Computed values

rev-vdW-DF2 predicts that a neutral S-on-W antisite defect (S(W)) in 2H-WS2 (24-atom cell, W-rich growth conditions) has a formation energy E_f of 7.15 eV. DFT (PBE) gives a neutral H interstitial defect (H(i)) in NbTaLi2O6 in R3, no. 146 (vs. pure elements, 40 atoms/cell) a formation energy E_f of 1.16 eV. DFT (LDA) predicts that a neutral O vacancy (V(O)) (next to 4 Zn) in Zn2MgO3 in P3m1, no. 156 (+0.75% biaxial strain in the (0001) plane (cubic {111}), 24-atom supercell, referenced to the pure elements) (remark: doubtful: it includes the strain energy of another functional's geometry) has a formation energy E_f of 4.78 eV. MACE-MPA-0+D3(BJ) (machine-learned potential) gives a neutral Al-on-Sb antisite in Al3PAsSb in Cm (54-atom cell, from the pure elements) a formation energy E_f of 1.77 eV. DFT (PBEsol) gives a neutral Zn vacancy (V(Zn)) (site 3 of 3) in Zn3Mg4O7 in Cm, no. 8 (vs. pure elements, 28 atoms/cell) a formation energy E_f of 4.75 eV. DFT (PBE) predicts that a neutral H interstitial defect (H(i)) in HfTiCN in R3m, no. 160 (vs. pure elements, 28 atoms/cell) has a formation energy E_f of 1.24 eV. optB88-vdW gives a neutral C vacancy (Vac(C)) (site 2 of 4) in V3Al3C4O4 in Pm, no. 6 (vs. pure elements, 28 atoms/cell) (remark: doubtful: it includes the strain energy of another functional's geometry) a formation energy E_f of 1.15 eV. DFT (PBE) gives a neutral As-on-Nb antisite in NbAsP in C2/m (36-atom cell, from the pure elements) (remark: doubtful: it includes the strain energy of another functional's geometry) a formation energy E_f of 4.14 eV. SevenNet-l3i5 (machine-learned potential) predicts that a neutral P vacancy (V(P)) in Al2NP in P3m1, no. 156 (36-atom supercell, -2% in-plane biaxial strain, (0001)-oriented in the ordered crystal's frame, pure-element reservoirs) has a formation energy E_f of 1.20 eV. r2SCAN+rVV10 predicts that a neutral Sn vacancy (V(Sn)) (site 3 of 3) in Sn3SiGe4 in Cm, no. 8 (vs. pure elements, 32 atoms/cell) (remark: doubtful: it includes the strain energy of another functional's geometry) has a formation energy E_f of 1.85 eV. PET-OMat-S (machine-learned potential) gives a neutral Hf vacancy (V(Hf)) (site 2 of 2) in Hf2GeSiO8 in I-4, no. 82 (vs. pure elements, 24 atoms/cell) a formation energy E_f of 16.39 eV. DFT (PBEsol) gives a neutral S-on-Ni antisite defect (S(Ni)) in Co2NiS4 in I4_1/amd, no. 141 (vs. pure elements, 28 atoms/cell) a formation energy E_f of 3.21 eV. SevenNet-0 (machine-learned potential) predicts that a neutral N vacancy (V(N)) in Ti4C3N in Pm-3m, no. 221 (vs. pure elements, 32 atoms/cell) has a formation energy E_f of 2.54 eV. DFT (PBE) gives a neutral Co-on-Ni antisite defect (Co(Ni)) in Al2NiCo in Pmma, no. 51 (vs. pure elements, 32 atoms/cell) (remark: doubtful: it includes the strain energy of another functional's geometry) a formation energy E_f of 0.14 eV. DFT (PBEsol) predicts that a neutral Ge-on-Si antisite defect (Ge(Si)) (next to 5 Si and 5 W) in W3Ge2Si4 in Fmm2, no. 42 (vs. pure elements, 27 atoms/cell) (remark: doubtful: it includes the strain energy of another functional's geometry) has a formation energy E_f of 0.59 eV. PET-OMat-S (machine-learned potential) gives a neutral Ti-on-Zr antisite defect (Ti(Zr)) in TiZrO4 in Pnc2, no. 30 (vs. pure elements, 24 atoms/cell) a formation energy E_f of 1.43 eV.